Calculated properties

Compound  Space group  Theory  Minimum optical phonon frequency ω_min at the Γ point (imaginary modes negative) [1/cm]
AlGaNP  P3m1, trigonal  PBEsol  109.8